Formula	Symmetry	Method	r2SCAN refractive index	Birefringence Δn (r2SCAN)
Th$_2$COF$_2$	No. 10	r2SCAN, on the structure from r2SCAN+rVV10, of the electrons alone	2.327	0.344